Q: What does transition-state theory on PBEsol with r2SCAN+rVV10's prefactor give for a single Cu adatom at an A-type step on Cu(111) with 50% Sn in the edge row, at every other site (remark: the same calculation in r2SCAN+rVV10 missed its lab check on barriers; the adatom is metastable, as it's lower once it enters or rearranges the surface; the added element's arrangement is assumed; the prefactor is assumed, and may be tenfold off)?
A: The frequency per pathway of exchange descent at the step edge at 25 °C is 1.4e+09 s⁻¹, the frequency per pathway of exchange descent at the step edge at 100 °C is 6e+09 s⁻¹, the frequency per pathway of exchange descent at the step edge at 250 °C is 3.2e+10 s⁻¹ and the frequency per pathway of exchange descent at the step edge at 400 °C is 8e+10 s⁻¹.